Q: What does r2SCAN+rVV10 give for a free-standing (001) film of 6 cation layers cut from antipolar orthorhombic (Pbca) ZrO2 (indexed on a 10.1 × 5.3 × 5.1 Å cell, at -1.5% biaxial strain, bare) (remark: not checked against measurements; the k-mesh can miss a band edge)?
A: The ionisation energy (mean of both faces) is 6.90 eV, the depth of the conduction band minimum below the vacuum level, averaged over both faces is 3.09 eV and the calculated band gap (counting any surface states) is 3.81 eV.

Task: estimate the r2SCAN+rVV10 result for a free-standing (101) film of 5 cation layers cut from polar orthorhombic (Pca21) Hf0.5Zr0.5O2 (polar axis c, Hf and Zr in alternate planes, bare) (remark: not checked against measurements; it may have no barrier to the lower form; only metastable; the k-mesh can miss a band edge).
Answer: ionization potential of the positively poled surface 5.61 eV, ionisation energy at the polarisation's negative face 6.63 eV, electron affinity of the positive polar surface 1.86 eV, electron affinity (negative polarization face) 2.88 eV and calculated band gap (counting any surface states) 3.75 eV